DFT results

[transition-state theory on HSE06-D3(BJ)//r2SCAN+rVV10] amorphous TiO2 with 4.1 OH per nm², TiCl4 adsorbed on a full inhibitor layer of butanethiol (bound by BuSH + OH* → C4H9S* + H2O; 2.7 per nm²), less one molecule per cell,, 1.46 nm² cell, gas at 10 Pa (remark: not checked against measurements; one patch of a glass that a learned potential made; with estimated vibrations): log10 of the equilibrium fractional coverage by the intact molecule, ignoring reactions (250 °C) = 0.0
[transition-state theory on optB88-vdW//r2SCAN+rVV10] Ru(0001) (clean surface), H2 adsorbed on a full inhibitor layer of trimethoxy(propyl)silane (bound by Si(nPr)(OMe)3 → SiC6H15O3* + ½ H2; 1.9 per nm²), cell footprint 1.57 nm², gas pressure set to 10 Pa (remark: r2SCAN+rVV10 missed its lab check on layers' densities and losses; the adsorbed molecule has a nearly broken bond; the reference surface relaxed to a lower form): log10 of the equilibrium fractional coverage by the intact molecule, ignoring reactions (250 °C) = -8.9